DFT results

At the r²SCAN level, rhombohedral Li4EuP2 (space group R-3m) shows a calculated E_g of 0.00 eV.